When the recoil ejection of GeF from the surface of (100) germanium substrate, originally bare with buckled dimers in a p(2×2) pattern, that has taken up 12.5 × 10¹⁴ F atoms cm⁻² (kick along the outward normal to the group GeF as a whole, which has 2 Ge-Ge and 2 Ge-F bonds to the surface and whose Ge lies 1.73 Å below the highest atom, 1.28 nm² cell at 0 K, one trajectory after a recoil of 5.754 eV) is calculated with r2SCAN molecular dynamics, the normal component of the GeF kinetic energy after 147.75 fs is 1.59 eV and the normal component of the GeF kinetic energy after 177.17 fs is 1.37 eV.